{"formula": "third transition state in the aqueous cleavage of the Si-O bond of Si(OH)2F-OSi(OH)3 (a cluster model of SiO2) by HF2⁻ with NH4⁺", "case": "3 further explicit waters, etchant at 1 mol/L, its parts already together, associative path; at this point: Si-O breaks", "xc": "B3LYP-D4/C-PCM", "Si-O bond distance (bond to the leaving group) [Å]": 2.260, "modulus of the imaginary frequency ωi [1/cm]": 112}
{"formula": "CaAg", "sg": "Cmcm", "xc": "DFT (r2SCAN)", "remark": "not checked against measurements", "ballistic conductance per unit area across the (111) plane [×10¹⁵ S/m²]": 0.576, "⟨G/A⟩ in the ballistic limit, averaged over all plane normals [×10¹⁵ S/m²]": 0.550}
{"formula": "surface reaction HF_ads + O_ads → OH_ads + F_ads on Cu(111)", "xc": "rev-vdW-DF2", "F–H distance in the transition state, breaking bond [Å]": 1.16, "H-O bond length in the transition state (forming bond) [Å]": 1.22, "transition-state imaginary-mode wavenumber with immobile slab atoms, sign dropped [1/cm]": 492, "net Bader charge on the adsorbate in the activated complex [e]": -1.15, "ZPE correction to the forward barrier [eV]": -0.05}
{"formula": "individual Ta atom on the (111) surface of Pt", "xc": "transition-state theory on PBEsol with r2SCAN+rVV10's prefactor", "remark": "the same calculation in r2SCAN+rVV10 missed its lab check on barriers", "k_hop per path along the easiest direction (T = 25 °C) [s⁻¹]": 1.4e+08, "k_hop per path along the easiest direction (T = 100 °C) [s⁻¹]": 1.1e+09, "k_hop per path along the easiest direction (T = 250 °C) [s⁻¹]": 1.1e+10, "k_hop per path along the easiest direction (T = 400 °C) [s⁻¹]": 3.9e+10}
{"formula": "SiMe4 adsorbed on a free monolayer of MoS2, with one top S in 16 missing", "case": "coverage 0.72 per nm², intact", "xc": "r2SCAN+rVV10", "Bader charge on the adsorbate (net, positive for electron loss) [e]": -0.01, "vacuum energy level shift on adsorption [eV]": -0.05}
{"formula": "amorphous oxide with a metal composition of In:Ga:Zn = 4:1:1", "case": "Ga atom (bonded to 5 O; 3.59 Å from the defect) at an O vacancy holding one H (charge -1; as H on metal; the missing O was bonded to 2 In, 1 Ga and 1 Zn; nearest metals Zn at 1.8 Å, In at 1.8 Å, Zn at 2.5 Å, In at 2.7 Å and In at 3.5 Å)", "xc": "DFT (r2SCAN)", "remark": "not checked against measurements; a learned potential made the glass; it may ionize in a larger cell; metals trap two of the electrons, and in HSE06 such forms are almost never as stable as charge +1; without the cell's charged background, about 0.2 eV higher per unit of positive charge; with the core hole its sign may differ", "Ga 1s binding energy shift in the initial-state approximation, relative to the Ga mean in the pristine film [eV]": 0.01, "Ga 1s BE shift (initial state only, same atom, defective minus pristine) [eV]": 0.06}
{"formula": "GaCl3 adsorbed on α-cristobalite SiO2(101) with 2.4 × 10¹⁴ OSiMe3 and 2.4 × 10¹⁴ OH per cm²", "case": "coverage 0.61 per nm², intact", "xc": "ωB97M-V//r2SCAN+rVV10", "remark": "not checked against measurements; distant slab atoms move, so it may depend on the cell's size; one of several forms of this termination; counts from the monomer, though the vapour can be largely dimers", "Ead (negative values indicate attraction to the surface) [eV]": -1.28}
{"formula": "Al2Ca", "sg": "Fd-3m", "xc": "PBEsol + defect scattering theory", "remark": "not checked against measurements; this defect holds the excess only above a site fraction of about 4e-09 at 400 °C", "residual resistivity per at.% excess Ca in the dilute limit, with Ca_Al antisite defects [micro-ohm cm]": 16.6}
{"formula": "tin-doped tetragonal-phase HfO2 (P42/nmc), doping level 6.25% of cation sites", "case": "stress-free, one quasi-random Hf30Sn2O64 cell", "xc": "DFT-PBEsol", "remark": "not checked against measurements", "average high-frequency dielectric constant ε∞": 5.13}
{"formula": "amorphous oxide with a metal composition of In:Ga:Zn = 5:1:6", "case": "O atom (bonded to 2 In, 1 Ga and 1 Zn; 2.97 Å from the defect) at an O vacancy holding two H (charge +2; as one H on metal and a hydroxyl; the missing O was bonded to 1 In and 3 Zn; nearest metals Zn at 1.8 Å, In at 2.0 Å, Zn at 2.4 Å, Zn at 2.4 Å and In at 3.6 Å)", "xc": "DFT (r2SCAN)", "remark": "not checked against measurements; a learned potential made the glass; includes a lasting rearrangement of the glass; without the cell's charged background, about 0.2 eV higher per unit of positive charge; with the core hole its sign may differ", "O 1s binding energy shift in the initial-state approximation, relative to the O mean in the pristine film [eV]": 0.24, "O 1s BE shift (initial state only, same atom, defective minus pristine) [eV]": 0.06}
{"formula": "amorphous InGaZnO4 with a low mass density of 5.53 g cm⁻³", "case": "O atom (bonded to 1 Ga and 3 Zn; 3.57 Å from the defect) at an O vacancy holding one H (charge +1; as H on metal; the missing O was bonded to 1 In, 1 Ga and 1 Zn; nearest metals Zn at 1.9 Å, In at 2.1 Å, Ga at 2.7 Å, Zn at 3.4 Å and Zn at 3.4 Å)", "xc": "HSE06 on r2SCAN geometries", "remark": "such values missed their lab check; a learned potential made the glass; includes a lasting rearrangement of the glass", "C_Q(¹⁷O) [MHz]": 2.00}
{"formula": "the intermediate in the aqueous cleavage of the Si-H bond of SiH(SiH3)2-H (a cluster model of silicon) by F⁻", "case": "1 further explicit water, etchant at 1 mol/L, associative path; at this point: adduct", "xc": "B3LYP-D4/C-PCM", "Si-H bond distance (bond to the leaving group) [Å]": 1.494, "Si–F distance to the incoming group [Å]": 1.909, "angle between the newly formed bond and the leaving-group bond [°]": 86}
{"formula": "two-atom system of uncharged Sb and La in free space", "case": "lowest electronic state found, spin-unrestricted", "xc": "scalar-relativistic r2SCAN", "excess of α over β electrons at an interatomic distance of 0.35 Å": 2, "excess of α over β electrons at an interatomic distance of 0.4 Å": 2, "excess of α over β electrons at an interatomic distance of 0.45 Å": 2, "excess of α over β electrons at an interatomic distance of 0.5 Å": 2, "excess of α over β electrons at an interatomic distance of 0.6 Å": 2, "excess of α over β electrons at an interatomic distance of 0.7 Å": 0.00}
{"formula": "silver solute at the Σ3[1-10](111) symmetrical tilt grain boundary in body-centered cubic molybdenum", "case": "substituting on the most compressed Mo site, one solute atom per 0.69 nm²", "xc": "DFT (r2SCAN)", "remark": "this method missed its lab check", "solute segregation energy, referenced to a substitutional site in bulk Mo (negative values favour segregation) [eV]": -0.64}
{"formula": "AlCl3/GaSb(110), clean surface", "case": "coverage 0.63 per nm², intact", "xc": "r2SCAN+rVV10", "remark": "this method missed its lab check; counts from the monomer, though the vapour can be largely dimers", "Ead (negative values indicate attraction to the surface) [eV]": -1.80}
{"formula": "zinc-blende cadmium sulfide", "case": "substitutional tungsten on the cadmium site (W(Cd))", "xc": "DD-RSH-CAM", "remark": "spin-orbit coupling matters here, and is left out; less sure for a partly filled d or f shell; a charge may not be stable", "trap level Et − Ev (3+/4+) [eV]": 0.25, "trap depth Ec − Et (3+/4+) [eV]": 2.43, "trap level Et − Ev (2+/3+) [eV]": 0.46, "trap depth Ec − Et (2+/3+) [eV]": 2.22}